Calculated properties

* Cu9Ge in P2/c, no spin: DFT-r2SCAN enthalpy of formation 0.00 eV per atom
* Cu5MnGa6O13 in P-6m2, hexagonal: r2SCAN+U magnetic moment 0.00 μ_B/atom
* Sc6Ge in C2/m: DFT-r2SCAN density 3.46 g cm⁻³, energy above the lowest-energy combination of other phases 68 meV/atom, cohesion energy 4.29 eV per atom, electronic DOS g(EF) 0.70 per eV per atom
* RbBaHgSb in P4/nmm, tetragonal: DFT-r2SCAN atomic volume 39.3 A^3/atom
* NbV2O3 in P4/mmm, tetragonal: DFT-r2SCAN atomic volume 11.0 A^3/atom
* AgNi4O5 in C2/m, monoclinic: r2SCAN+U enthalpy of formation -1.01 eV per atom
* Sb5B24O2N22Br6F in P1, triclinic: r2SCAN+rVV10 enthalpy of formation -1.31 eV per atom
* ZnGa2S4 in P-1: DFT-r2SCAN magnetic moment 0.00 μ_B/atom
* K4Ag18Te11 in Fm-3m, cubic: r2SCAN+rVV10 magnetic moment 0.00 μ_B/atom
* NaBa4YIr2O12 in R-3m: DFT-r2SCAN atomic volume 14.5 A^3/atom
* LiFeCr4S8 in P-1, (201) surface: DFT-r2SCAN surface energy per unit area 0.60 J/m2
* Pd5Ag2Si3 in P21/m: DFT-r2SCAN calculated E_gap 0.00 eV
* SrNb2O5 in Cmmm: r2SCAN+rVV10 density 5.96 g cm⁻³, energy above the lowest-energy combination of other phases 19 meV/atom, cohesion energy 6.77 eV per atom, electronic DOS g(EF) 0.20 per eV per atom
* Fe2O(SO4)2·8H2O in P-1, triclinic: r2SCAN+U+rVV10 enthalpy of formation -1.25 eV per atom
* Ge2Sb2Te2Se3 in P-3m1: r2SCAN, intrinsic part, bands filled at 300 K r2SCAN SHC 26 ħ/e S/cm, r2SCAN spin Hall conductivity with spin polarization parallel to the spin current 9 ħ/e S/cm
* In3Ge2 in P-3m1: DFT-r2SCAN density 6.27 g cm⁻³, cohesion energy 2.98 eV per atom, electronic DOS g(EF) 0.26 per eV per atom
* FeGa2N3 in Cmc2_1, orthorhombic: DFT-r2SCAN rigidity modulus 90 GPa, modulus of elasticity 233 GPa
* LiNiO2 in C2/m, monoclinic: r2SCAN+U maximum atomic magnetic moment μ_max 0.97 μ_B, saturation magnetization 0.00 T, min(E_non-FM) − EFM -6.5 meV per magnetic atom
* Ga3ZrO6 in C2/m, monoclinic: DFT-r2SCAN enthalpy of formation -2.46 eV per atom
* TiMo6Co in R-3m, rhombohedral: DFT-r2SCAN maximum atomic magnetic moment μ_max 1.71 μ_B, saturation magnetization 0.16 T, abs((N_↑ − N_↓)/(N_↑ + N_↓)) at EF 7 %, min(E_non-FM) − EFM 46 meV per magnetic atom
* VOs2 in I4_1/amd, tetragonal: DFT-r2SCAN magnetic moment 0.00 μ_B/atom
* MoTeSe in Cm, monoclinic: r2SCAN+rVV10 K0 43 GPa
* BaMnO2 in Imma: DFT-r2SCAN rigidity modulus 58 GPa, modulus of elasticity 141 GPa
* ZnSbCl7 in P21: r2SCAN+rVV10 enthalpy of formation -1.04 eV per atom